PBEsol on rescaled r²SCAN geometries gives an extra O atom in amorphous W2C (mean over cells, without zero-point energy) (remark: not checked against measurements; a learned potential made the glass) a solution energy at the most stable site (per atom, from triplet O2 gas) of -2.12 eV.